DFT results

With one-shot HSE06 on r²SCAN+rVV10 orbitals and geometries, we obtain for an unsupported 6-cation-layer HfO2 (001) slab cleaved from the monoclinic P21/c phase (2×1 cell, bare, doped with 1 La for Hf and 1 interstitial H per 53 Å² cell, dopants in the outermost cation layer) (remark: not checked against measurements) a dopant formation energy with H2O and hexagonal La2O3 as sources and monoclinic HfO2 as sink of -2.348 eV per La. With LDA on r²SCAN+rVV10 geometries, we obtain for a substrate-free Hf0.5Zr0.5O2 film with a thickness of 6 cation layers, cut parallel to the (100) plane of the polar Pca21 crystal (polar axis c, Hf and Zr in alternate planes, 1×2 cell, bare, doped with 1 La for Hf and 1 interstitial H per 51 Å² cell, dopants in the second cation layer at the face with the lower vacuum level before doping) (remark: not checked against measurements; includes a move of the H to the surface) a dopant formation energy with H2O and hexagonal La2O3 as sources and monoclinic HfO2 as sink of -0.697 eV per La and a doping-induced change in the work function difference between faces (initially higher vacuum-level face minus initially lower) of 0.71 eV. With LDA on r²SCAN+rVV10 geometries, we obtain for an unsupported (101) nanosheet comprising 6 cationic layers of t-ZrO2 (P42/nmc) (indexed on a 3.6 × 3.6 × 5.2 Å cell, bare, doped with 1 La for Zr and 1 interstitial H per 45 Å² cell, dopants in the middle layers) (remark: not checked against measurements) a dopant formation energy with H2O and hexagonal La2O3 as sources and monoclinic ZrO2 as sink of 0.152 eV per La and a size of the change in the vacuum-level discontinuity caused by doping of 0.30 eV.